First-principles data

Li₂GeSe₃ [Cmc2₁, No. 36] | r²SCAN | E_f -0.90 eV/atom